Computed values

A free-standing 0.71 nm thick (111) film of Au [Fm-3m] (3 atomic layers, with 6.8 Cl atoms/nm² adsorbed in an ordered layer on the top face) was studied in RPBE on rescaled r2SCAN geometries (remark: not checked against measurements; the adsorbed atoms are so close that they probably repel and overlap), where its E_ads per Cl atom (vs. ½ Cl2, negative = exothermic, ZPE excluded) equals -0.26 eV.